{"formula": "Mg6CdS7", "sg": "R-3m", "xc": "MACE-MPA-0 (machine-learned potential)", "elastic tensor component C44 [GPa]": 39.28}
{"formula": "Au3In2Sn", "sg": "C2/m", "xc": "PET-OMat-S (machine-learned potential)", "volume per atom [Å³/atom]": 23}
{"formula": "In2O3", "sg": "P3121", "case": "under biaxial strain of -0.5% in the (11-20) plane", "xc": "r2SCAN", "CBM effective mass [m0]": 0.14, "expt.": "unstrained In2O3 (cubic, Ia-3): electron mass = 0.3 m_e"}
{"formula": "PdCrO2", "sg": "C2/m", "xc": "PBE", "ΔEf [eV per atom]": -1.4}
{"formula": "CuCrS2", "sg": "R-3m", "case": "-1% uniaxial strain along [0001]", "xc": "PBEsol", "lattice parameter a [Å]": 3.484, "c [Å]": 20.08, "D_calc [g/cm³]": 4.239, "average nearest-neighbour interatomic distance [Å]": 2.173, "shortest center-to-vertex distance in the S coordination polyhedron [Å]": 2.109, "maximum distance from S to its first-shell neighbors [Å]": 2.362, "expt.": "unstrained CuCrS2 (rhombohedral, R-3m): a = 3.482, c = 18.686 Å"}
{"formula": "CdH2O2", "sg": "P-3m1", "case": "+1.5% uniaxial strain along [11-20]", "xc": "rev-vdW-DF2", "remark": "doubtful", "mh* (harmonic average over directions) [m0]": 1.179}
{"formula": "ordered Hf0.5Zr0.5S2", "sg": "P2/m", "case": "under biaxial strain of +1% in the (100) plane", "xc": "SevenNet-0+D3(BJ) (machine-learned potential)", "strain energy Es [meV atom⁻¹]": 2.094, "half-trace of the in-plane stress tensor (compression negative) [GPa]": 1.539}
{"formula": "ReSeTe", "case": "sheet", "xc": "PBE", "electronic density of states near the Fermi level (within about 0.2 eV) [states/eV per atom]": 0.775}